Simulation summary

When a neutral Li interstitial in AgP2 (P21/c) (24-atom cell) is calculated with DFT (PBEsol), the largest shift of a host atom is 0.540 Å.
When a WGeSi(010) slab (Cmcm, No. 63) (12.1 Å thick) is calculated with DFT (PBEsol), the work function is 4.36 eV.
When CrSi (P213, No. 198) is calculated with DFT (PBE), the net moment is 0.21 μB per atom.
We ran DFT (PBEsol) on a HfZrO4(001) slab (P21/c, No. 14) (10.7 Å thick) and found that its mean distance to the nearest neighbour is 2.008 Å, its distance between the film's outermost nuclei is 9.570 Å and its shortest distance between two atoms is 1.945 Å.
We ran B3LYP on an YSc2N3(001) slab (Cmcm, No. 63) (11.7 Å thick) and found that its theoretical smallest direct gap is 1.586 eV.
When a zincblende GaSb(110) slab (8.6 Å thick) is calculated with PBE0@PBE, the theoretical smallest direct gap is 2.331 eV. As measured, bulk GaSb (sphalerite, F-43m) has a band gap of 0.7 eV.
We ran DFT-LDA on a MnSn2(101) slab (I4/mcm, No. 140) (8.2 Å thick) (remark: doubtful: it includes the strain energy of another functional's geometry) and found that its surface energy is 1.09 J/m².
When Ca3MgTe8 (R-3, No. 148) is calculated with DFT (r2SCAN) (remark: doubtful), the hole mass (harmonic mean over directions) is 1.323 m_e.
We ran EAM (force field) on the (11-20) surface of AlZr (P-6m2) (7.7 Å film) and found that its surface energy is 1.32 J/m².
When a TiTaNbC3(110) slab (I4mm, No. 107) (8.9 Å thick) is calculated with DFT (PBEsol), the work function is 3.84 eV.
We ran DFT (PBEsol) on a neutral Ga vacancy (site 2 of 2) in beta-Ga2Se3 (Cc) (30-atom cell, Se-rich) and found that its defect formation energy is 1.44 eV.
When Bi substituting for Si in FeB-type TiSi (Pnma) (6.25% Bi) is calculated with DFT-LDA, the density of states within about 0.4 eV of the Fermi level is 0.420 states/eV per atom.
When a free-standing 2D crystal of SbAsP2 (P1, No. 1) (1 ML) is calculated with PBE+D3(BJ), the mean distance to the nearest neighbour is 2.424 Å, the height between the outermost atoms is 2.787 Å, the lattice constant a is 3.732 Å and the lattice constant b is 4.170 Å.
We ran PET-OMAD-S (machine-learned potential) on the (10-10) surface of V2AlC MAX phase (P63/mmc) (7.5 Å film) and found that its surface energy is 3.18 J/m².
When Ge_{Si}^{×} (next to 1 Ge, 4 Si and 5 W) in W2GeSi3 (Cmmm, No. 65) (24-site supercell) is calculated with DFT (PBEsol), the mean outward shift of the defect site's first shell of neighbours is 0.022 Å and the largest shift of a host atom is 0.026 Å.
When an Al2CTe(11-20) slab (R3m, No. 160) (9.1 Å thick) is calculated with DFT (PBEsol), the ionization potential is 4.46 eV.